{"formula": "corundum (aluminium oxide)", "case": "Al_i center, net spin 1 μB at charge 0 and 0 μB at charge -1, in a metastable form at charge 0", "xc": "HISS", "remark": "such values missed their lab check", "E_abs for electron photoemission to the conduction band from q = -1 (vertical) [eV]": 3.08, "vertical optical emission energy, defect to valence band, charge -1 before capture [eV]": 6.37}
{"formula": "hexagonal lanthanum(III) oxide", "case": "N_O center, net spin 1 μB at charge +6 and 0 μB at charge +5, in a metastable form at charge +5", "xc": "HISS", "remark": "it has rearranged away from the named sites; one charge is never the lowest (negative U); an unsure charge correction; the host also self-traps holes; such values missed their lab check", "vertical absorption energy for exciting a valence band electron to the defect at charge +6 [eV]": 2.76}